WMo2Si6 (space group C222) was studied in PBEsol (remark: without LO-TO splitting), where its top optical phonon equals 421 cm-1.
MnVN (space group No. 109) was studied in PET-OMat-S (machine-learned potential) (remark: without LO-TO splitting), where its top optical phonon equals 644 cm-1.
Within MACE-MPA-0 (machine-learned potential), NiIrGe₂ (space group No. 31) (remark: without LO-TO splitting) is found to have a top optical phonon of 261 cm-1.
Within PBEsol, Li₃Cl₂I (space group No. 139) (remark: without LO-TO splitting) is found to have a top optical phonon of 355 cm-1.
Within Stillinger-Weber (force field), Zn₄CdS₄Se (space group No. 160) (remark: without LO-TO splitting) is found to have a top optical phonon of 458 cm-1.
Within PET-OMAD-S (machine-learned potential), SnPbSTe (space group No. 160) (remark: without LO-TO splitting) is found to have a top optical phonon of 166 cm-1.
SnZnO₃ (space group No. 12) was studied in MACE-MPA-0 (machine-learned potential) (remark: without LO-TO splitting), where its top optical phonon equals 630 cm-1.
Within MEAM (force field), CuCo (space group No. 12) (remark: without LO-TO splitting) is found to have a top optical phonon of 240 cm-1.
Within EAM (force field), NiCoFe (space group No. 107) (remark: without LO-TO splitting) is found to have a top optical phonon of 263 cm-1.
Ag₂LiBr₃ (space group No. 65) was studied in PET-OMat-S (machine-learned potential) (remark: without LO-TO splitting), where its top optical phonon equals 164 cm-1.
Zr2Ti2VN5 (space group Imm2) was studied in PET-OMat-S (machine-learned potential) (remark: without LO-TO splitting), where its top optical phonon equals 564 cm-1.
Within PET-OMAD-S+D3(BJ) (machine-learned potential), Mo₂W₂S₇Se (space group No. 6) (remark: without LO-TO splitting) is found to have a top optical phonon of 449 cm-1.